Q: What does LDA give for the 8-formula-unit cell of α-PbO₂-phase TiO₂ containing 1 Er and 1 Ta in place of Ti atoms (most favorable arrangement found, no external stress) (remark: the same calculation in r2SCAN+rVV10 missed its lab check; the α-PbO2-type cell is partly reconstructed; these methods wrongly put other TiO2 phases below rutile; the α-PbO2-type cell's phonons weren't tested)?
A: The energy relative to the rutile phase is -114.4 meV per formula unit.

Task: estimate the r²SCAN + T-matrix and Boltzmann transport result for Sc on Si's site in diamond cubic Si (Fd-3m) (charge +1, Sc relaxed off the site, no free-carrier scattering, 1e20 defects/cm³, 300 K, relaxation-time approximation) (remark: this method missed its lab check on dopants that give free carriers; rough, as its electronic state depends on the k-points; rough, as an atom is too loosely held to be harmonic; sensitive to a small gap between the defect's levels).
Answer: phonon frequency (below which 50% of the heat is carried) 1.3 THz and phonon mean free path (below which 50% of the heat is carried) 850 nm

Q: What does optB88-vdW//r²SCAN+rVV10 give for the reaction MoO2Cl2 → MoO2Cl* + Cl* at a full inhibitor layer of bis(dimethylamino)dimethylsilane (bound by SiMe2(NMe2)2 → SiC6H17N2* + ½ H2; 1.2 per nm²) on bare platinum(111) (surface cell area 1.67 nm²) (remark: not checked against measurements)?
A: The reaction energy (from the separated reactants to the adsorbed products) is -2.10 eV.

Q: What does transition-state theory on rev-vdW-DF2//r²SCAN+rVV10 give for bis(2,4-dimethylpentadienyl)ruthenium adsorbed on a full inhibitor layer of bis(dimethylamino)dimethylsilane (bound by SiMe2(NMe2)2 + H* → SiC4H12N* + C2H7N; 0.7 per nm²) on methylated amorphous SiO₂ as a model for SiOCH, with 2.8 Si–CH₃ nm⁻² and 1.4 OH nm⁻² (surface cell area 1.45 nm²) (remark: not checked against measurements; one patch of a glass that a learned potential made; the slab may have a lower form; with estimated vibrations)?
A: The log10 of the rate constant of molecular desorption in s⁻¹ (150 °C) is 12.5.

Task: estimate the HSE06 result for H-decorated O vacancy near the interface of amorphous Al₂O₃ on amorphous InGa₃Zn₂O₈ (in the amorphous Al₂O₃, 2.0 Å away from interface 1) (remark: one site in one model).
Answer: net spin moment (charge state +1) 0.00 μB, length of the H atom's shortest bond, to Al (charge state +1) 1.669 Å and intrinsic atomic orbital (IAO) charge of the H atom (charge state +1) -0.25 e

Q: What does a collision-limit estimate on PBE0-D3(BJ) give for the gas-phase reaction LaCl3(C2H4) → LaCl3 + C2H4 (remark: not checked against measurements)?
A: The log10 of an upper bound on the high-pressure rate constant in s⁻¹ (200 °C) is 9.3, the log10 of an upper bound on the high-pressure rate constant in s⁻¹ (300 °C) is 10.5 and the log10 of an upper bound on the high-pressure rate constant in s⁻¹ (400 °C) is 11.4.

Task: estimate the PBEsol result for t-ZrO₂:Y (P42/nmc) with 6.25% Y on the cation sublattice and 1.56% charge-compensating V_O on the O sublattice (-3% biaxial strain relative to the polar phase's (111) plane, lowest-energy orientation for this phase, one Zr₃₀Y₂O₆₃ SQS cell) (remark: not checked against measurements; the tetragonal cell is distorted, and is tetragonal only on average).
Answer: shortest edge of the pseudocubic cell 5.110 Å, middle edge of the pseudocubic cell 5.128 Å and longest edge of the pseudocubic cell 5.256 Å

Q: What does RPBE//rev-vdW-DF2 give for the surface reaction cyclo[CH(O)CHCHCHCH](a) → CHCHCHCHCHO(a) on the Rh(111) facet?
A: The activation barrier from the adsorbed reactant is 0.68 eV.

Q: What does harmonic transition-state theory on r²SCAN+rVV10//rev-vdW-DF2 give for the reaction Rh(Me-amd)(CO)2* + H* → Rh(CO)2* + HMe-amd* on Al/Rh-terminated RhAl(110) (HMe-amd: N,N'-dimethylacetamidine, Me-amd: N,N'-dimethylacetamidinate) (remark: the same calculation in rev-vdW-DF2 missed its lab check on barriers; the saddle is only one stage's, and another may be higher; DFT didn't follow the whole path)?
A: The log10 of the forward rate constant in s⁻¹ (200 °C, per site at unit coverages) is 0.4, the log10 of the forward rate constant in s⁻¹ (300 °C, per site at unit coverages) is 2.7, the log10 of the forward rate constant in s⁻¹ (400 °C, per site at unit coverages) is 4.4 and the log10 of the backward rate constant in s⁻¹ (300 °C, per site at unit coverages) is 3.4.

Q: What does r²SCAN+rVV10 give for Hf₀.₅Zr₀.₅O₂ (polar orthorhombic, No. 29) doped with Ge and Ti on 3.12% and 3.12% of the cation sites respectively (fully relaxed, single Hf₁₅Zr₁₅GeTiO₆₄ SQS)?
A: The effective coordination number of Ge is 5.4, the mean bond length of Ge is 1.919 Å, the effective coordination number of Hf is 6.7, the mean bond length of Hf is 2.126 Å, the effective coordination number of Zr is 6.6 and the mean bond length of Zr is 2.139 Å.

Task: estimate the r²SCAN on r²SCAN+rVV10 geometries result for the reaction Si-F + H2O → Si-OH + HF of one molecule with one Si-F bond in fluorosilicate glass (SiOF) with 7 atomic percent fluorine (model composition Si₃₆F₈O₆₈) (mean from a sample of 3 typical bonds) (remark: the same calculation in r2SCAN+rVV10 missed its lab check on reaction energies; the glass is a bond-switching model).
Answer: reaction energy (from the free gas and the empty glass, with the by-product removed to the gas, negative if favourable) 0.36 eV

Q: What does transition-state theory on optB88-vdW//r²SCAN+rVV10 give for RuO4 adsorbed on a full inhibitor layer of benzenethiol (bound by PhSH + NH2* → C6H5S* + NH3; 3.4 per nm²), less one molecule per cell, on non-crystalline Si₃N₄ with 4.3 surface NH₂ and 4.3 surface NH per square nanometer (surface cell area 1.16 nm², p = 10 Pa) (remark: not checked against measurements; one patch of a glass that a learned potential made; the slab has a lower form; with estimated vibrations)?
A: The log10 of the equilibrium fractional coverage by the intact molecule, ignoring reactions (250 °C) is -6.5.

Task: estimate the PBE0-D3(BJ) result for gaseous Ge(acnac)2 (acnac: 4-methylamino-3-penten-2-onato).
Answer: dipole moment 1.69 D, HOMO energy -5.74 eV, theoretical HOMO-LUMO gap 5.01 eV, zero-point energy 803.6 kJ/mol, standard entropy at 298 K 612 J/(mol K) and harmonic wavenumber of the strongest infrared band 1588 cm-1

Task: estimate the transition-state theory on rev-vdW-DF2//r²SCAN+rVV10 (no better than guessing on published processes) result for the initial uptake of bis(ethylcyclopentadienyl)ruthenium after the inhibitor aniline (100 Pa; a full layer wherever it stays) on bare Ru(0001) versus 4H-SiC(0001), with one OH on each top Si atom (precursor pressure of 10 Pa) (remark: this method missed its lab check on sticking probabilities; first steps on ideal surfaces, not a film's selectivity; this approach missed its lab check on selectivity; uptake on Ru(0001) may be too high; uptake on hydroxylated SiC may be too high).
Answer: log10 of the uptake rate on Ru(0001) over that on hydroxylated SiC (150 °C) 32.0, log10 of the uptake rate on Ru(0001) over that on hydroxylated SiC (250 °C) 27.0 and log10 of the uptake rate on Ru(0001) over that on hydroxylated SiC (350 °C) 23.5

Task: estimate the RPBE on r²SCAN+rVV10 geometries result for a short-circuited CoSi₂(111)/Al₀.₆₇Sc₀.₃₃N(0001)/CoSi₂(111) capacitor with a wurtzite film and Si-terminated electrodes (8 cation planes thick, ordered alloy with zigzag chains of the rarer cation, fluorite-type CoSi2 strained to fit the film, abrupt single-domain model, polarized from bottom to top, with one N moved from the film's outermost layer into the electrode at the top interface, one per 83 Å², neutral cell) (remark: not checked against measurements; an electrode reconstructed).
Answer: energy to move that N into the electrode 3.70 eV

Task: estimate the LAK on r²SCAN geometries result for a Ga atom (bonded to 4 O at 1.82 to 1.84 Å) in amorphous InGaZnO₄ (a-InGaZnO₄) (defect-free, melt-quenched sample 7) (remark: such values missed their lab check; a learned potential made the glass).
Answer: quadrupole coupling C_Q of ⁷¹Ga -4.8 MHz

Task: estimate the HSE06 result for La on B's site in BN (F-43m) (remark: a charge may not be stable).
Answer: highest stable charge 2 e

Q: What does ωB97X-D3(BJ) give for gaseous P(OH)2⁺ (singlet, cation of: dihydroxophosphorus)?
A: The shortest P-O distance (center to ligand) is 1.536 Å, the longest P-O distance (center to ligand) is 1.554 Å and the O-P-O angle is 103 degrees.

Task: estimate the PBEsol ΔSCF on r²SCAN+rVV10 geometries result for a Si atom (bonded to 2 H and 2 N, and to 2 Ni of the surface) of intact adsorbed SiH2(NMe2)2 on bare NiAl (110) substrate (surface coverage 1.08 nm⁻²) (remark: its lab check passed, but had no case like this).
Answer: core-level Si 2p3/2 binding energy (from the Fermi level, calibrated to one measured line) 100.94 eV

Q: What does r²SCAN-D4//ωB97X-D3(BJ) give for the gas-phase dissociation GaMe3(CO) → GaMe3 + CO (remark: not checked against measurements)?
A: The bond dissociation energy at 0 K is 0.20 eV.

Q: What does r²SCAN+rVV10 give for a surface Ru atom (bonded to H and 9 Ru; 1.2 Å below the adsorbate-free surface's top heavy atom) beside intact adsorbed NEt3 on (2×2)-O/Ru(0001) (0.25 ML, hcp hollow) (surface coverage 0.99 nm⁻²)?
A: The bond length Ru-H is 1.96 Å, the shortest bond length Ru-Ru is 2.57 Å and the longest bond length Ru-Ru is 2.72 Å.

Q: What does r²SCAN+rVV10//rev-vdW-DF2 give for the surface step Ta(CH₃)₃Cl₂* + SiCl₃* → Ta(CH₃)₃Cl* + SiCl₄* on the silicon-terminated (101̄2) face of TaSi₂ (remark: this method puts whole depositions too far uphill)?
A: The reaction energy (each species adsorbed separately) is 0.84 eV.

Task: estimate the r²SCAN+rVV10 result for a Si dangling bond (backed by two N and one O) near the interface of Si4O5N2 on Si(001) (1.9 Å into the amorphous Si4O5N2 from interface 1, total charge 0, reaction: Si-H + NH3 → Si-NH2 + H2) (remark: one path at one site in one model; an end point may not be fully relaxed; not checked against measurements).
Answer: energy of the final state relative to the neutral passivated site alone and NH3 in the gas -0.61 eV

Task: estimate the HSE06 on r²SCAN geometries result for 1.5×10²¹ cm⁻³ Ga-doped Si₃Ge (P-4m2 host, Ge-site dopant fraction 12.5%) (atomically ordered alloy, neutral dopants on a regular lattice, r2SCAN cell of the dopant-free crystal, SOC off) (remark: this method missed its lab check).
Answer: optical effective mass along c (undoped host with as many holes in rigid bands) 0.374 m_e and optical effective mass perpendicular to c (undoped host with as many holes in rigid bands) 0.375 m_e